## MoP$_{2}$ (space group Cmc2$_{1}$), arsenic substituting for molybdenum, 8.33% As
hybrid DFT (HSE06) results
DOS within ~0.4 eV of E$_{F}$: 0.115 states/eV per atom